Computed values

When Cu_Si in 3C-silicon carbide in F-43m (neutral, 3 unpaired electrons) is calculated with hybrid DFT (HSE06) (remark: from a small supercell, whose images affect the defect strongly), the isotropic on-site force constant of Cu is 10.1 eV/Å².